First-principles data

The etch step (*O)3Si(OH) + HCl(g) → (*O)2SiCl(OH) + *OH (HCl breaking the Si-O back bond) on α-quartz SiO2(10-10) at 7.6 vicinal silanol groups/nm² (1.31 nm² slab model) was studied in r2SCAN+rVV10 (remark: not checked against measurements), where its adsorption energy before reaction (negative if bound) equals -0.41 eV, its reaction energy (from the separated reactants to the product) equals 0.98 eV and its reaction energy (from the separated reactants to the product, at the best site found) equals 0.32 eV.